Vanadium (V, which isn't a vacancy) on Zr's site in monoclinic ZrO2 (space group P21/c) was studied in hybrid DFT (HSE06) (remark: this method missed its lab check), where its q_max (stable charge states) equals 1 e and its lowest stable charge state equals -2 e.
Within DFT (r2SCAN), the Σ9 (110) twist grain boundary in bcc W (remark: not checked against measurements) is found to have a work of separation of 5.46 J/m².